{"formula": "Sb4SSeTe4", "sg": "R3m", "xc": "r²SCAN+rVV10", "formation energy [eV/atom]": -0.2}